formula, space group, system, functional, remark, result
Ca2Ge7O16, P-4b2, "Ge vacancy, site 2d at 0 0.5 0.5", r2SCAN with HSE06 band edges, further charges may be stable, full width at half maximum of the emission band at 300 K for electron capture at charge +1 0.75 eV
HfSiO4, I41/amd, B on Si's site next to B on Si's site, DFT-r2SCAN, the host may rearrange around B_Si–B_Si(0), metastable (0/1-) acceptor level above the valence band 0.48 eV
tetragonal Ga2SiS, "I-42d, tetragonal", Sn substituting for Ga (Sn_{Ga}), r2SCAN with HSE06 band edges, -, unpaired electron count at charge +1 0.00; unpaired electron count at charge 0 1; unpaired electron count at charge -1 0.00
Ti3Ru4Zn, R-3m, "(01-12) surface, ending in TiZn over 2 Ru", DFT-r2SCAN, -, workfunction 4.0 eV
rhombohedral Hf2AsSe2, "R-3m, rhombohedral", -, r2SCAN+rVV10, -, calculated E_g (1L) 0.00 eV
orthorhombic ZnPt2AuO6(021) surface, "Cmmm, orthorhombic", "outermost layer 2 O, subsurface O", DFT-r2SCAN, -, Δz of surface O (positive away from the slab center) -0.06 Å
orthorhombic BaGa2Se4, "Cccm, orthorhombic", "Se self-interstitial (Se_{i}), under the most favorable growth conditions for the defect", r2SCAN+rVV10 with HSE06 band edges, -, E_form (E_F at midgap) 0.85 eV
YCr2SiC, Cmcm, "(100) surface, ending in YCr2SiC over YCr2SiC", DFT-r2SCAN, -, "Cr magnetic moment (topmost sites, within atomic spheres) 2.22 Bohr magnetons"
beta-Si3N4, -, Si vacancy (V_{Si}), PBE0, v_Si can rearrange into a lower defect, (0/1-) acceptor level above the valence band 1.60 eV; (1-/2-) double acceptor level above the valence band 2.08 eV; (2-/3-) triple acceptor level above the valence band 3.43 eV
antimonselite (Sb2Se3), -, "Er substituting for Sb (Er_{Sb}), 4c site (0.03, 0.25, 0.17), most favorable growth conditions for this defect", r2SCAN+rVV10 with HSE06 band edges, -, defect formation energy of the +2 charge state for E_F at the valence band edge -0.14 eV; defect formation energy of the +1 charge state for E_F at the valence band edge 0.38 eV; defect formation energy of the 0 charge state for E_F at the valence band edge 0.35 eV; defect formation energy of the -1 charge state for E_F at the valence band edge 1.95 eV; defect formation energy of the -2 charge state for E_F at the valence band edge 2.85 eV
monoclinic PdGeO4, "C2/m, monoclinic", "Pd vacancy (V_{Pd}), chemical potentials set by the host's decomposition products", r2SCAN+rVV10 with HSE06 band edges, -, defect formation energy of the -4 charge state for E_F at the valence band edge 15.92 eV
half-Heusler TiCoAs, F-43m, "(111) surface, ending in As over Co and, on the other side, ending in Ti over Co", DFT-r2SCAN, -, avg. surface energy γ_s 2.15 J/m2; mean tensile surface stress τ (in-plane average) 0.9 N/m
GdLuO3, Pnma, "(001) surface, ending in 2 O over O", DFT-r2SCAN, -, γ_surf 1.4 J/m2
CoGe, Pnma, "(011) surface, ending in Ge over Co", DFT-r2SCAN, -, workfunction 4.5 eV
orthorhombic LuCu2(001) surface, "Imma, orthorhombic", "outermost layer 2 Cu, subsurface Lu", DFT-r2SCAN, -, γ_surf 1.6 J/m2
orthorhombic Y3MoO7, "C2221, orthorhombic", -, r2SCAN+U, -, average volume per atom 13 Å^3/atom
Bi1.5Sb0.5MgO6, "P42/mnm, tetragonal", randomly mixed alloy, DFT-HSE06, -, calculated bowing constant of the band gap 1.25 eV
monoclinic ZrO2, P21/c, Al on Zr's site next to C on O's site, DFT-HSE06, the host may rearrange around Al_Zr–C_O(+5); Al_Zr–C_O(+5) may not be converged; shallow levels aren't counted, maximum stable charge 5 e
trigonal BaSrZn2O2Se2, "P3m1, trigonal", "Ba vacancy (V_{Ba}), under the most favorable growth conditions for the defect", r2SCAN with HSE06 band edges, -, defect formation energy of the +4 charge state for E_F at the valence band edge -1.34 eV; defect formation energy of the -1 charge state for E_F at the valence band edge 4.05 eV; defect formation energy of the -2 charge state for E_F at the valence band edge 5.17 eV
BeSnAsP, I212121, "As on P's site, in the growth that favours it most", r2SCAN with HSE06 band edges, -, defect formation energy of the 0 charge state for E_F at the valence band edge 0.01 eV
orthorhombic Sr2TbAlSe5, "Cmc21, orthorhombic", "interstitial H atom (H_{i}), under the most favorable growth conditions for the defect", r2SCAN+rVV10 with HSE06 band edges, -, defect formation energy of the +1 charge state for E_F at the valence band edge 0.38 eV; defect formation energy of the 0 charge state for E_F at the valence band edge 2.72 eV; defect formation energy of the -1 charge state for E_F at the valence band edge 3.69 eV
tetragonal CdZnS2(001) surface, "P-4m2, tetragonal", "outermost layer half a plane of Cd, subsurface S, from the bulk band edges", DFT-HSE06, -, electron affinity (EA) 3.4 eV
O3-NaTiS2(0001) surface, -, "outermost layer half a plane of Na, subsurface S", DFT-r2SCAN, -, Δz of surface Na (positive away from the slab center) -0.33 Å
theta-Al2O3, C2/m, F on O's site next to F on O's site, DFT-r2SCAN, -, "lowest obtained energy ΔE_min at 3.69 Å defect spacing and charge +2, measured from the closest-pair configuration -0.01 eV"
AlVO4, C2/m, interstitial V, r2SCAN with HSE06 band edges, further charges may be stable, ZPL (h⁺ capture at q = +2) 2.27 eV; E_rel (h⁺ capture at q = +2) 0.52 eV; mean phonon energy ħω for hole capture at q = +2 87 meV; lower-bound estimate of the Huang–Rhys parameter S for hole trapping in charge state +2 6.0; classical hole capture barrier (q = +2) 1.48 eV; emission peak energy for radiative hole capture in charge state +2 1.75 eV
monoclinic LaV3O9, "P21/m, monoclinic", "Mo substituting for vanadium (Mo_{V}), Wyck. 4f, x/a = 0.44, y/b = 0.57, z/c = 0.3", DD-RSH-CAM, -, (1+/0) donor level above the valence band 3.62 eV; (1+/0) donor level below the conduction band 2.05 eV
Nb2S, P4/nmm, "(001) surface, ending in S over Nb", r2SCAN+rVV10, -, scalar surface stress ½ Tr f (positive if tensile) 0.5 N/m
cubic Mn2Al3(111) surface, "P4132, cubic", "outermost layer half a plane of Al, subsurface 3 Al and 3 Mn", DFT-r2SCAN, -, scalar surface stress ½ Tr f (positive if tensile) 1.0 N/m
La4Ge3, I-43d, "(100) surface, ending in half a plane of Ge over 2 La", DFT-r2SCAN, -, Δz of surface Ge (positive away from the slab center) -1.50 Å
X2-Lu2SiO5, "C2/c, monoclinic", interstitial H atom (H_{i}), DFT-HSE06, -, (1+/1-) transition level above the valence band 4.12 eV; (1+/1-) transition level below the conduction band 2.13 eV
FeGa4Al, I4/mcm, "(110) surface, ending in 2 Ga over Ga", DFT-r2SCAN, -, workfunction 4.5 eV
NbSe3, P21/m, "(100) surface, ending in Se over Se, Se and Nb", r2SCAN+rVV10, -, workfunction 5.2 eV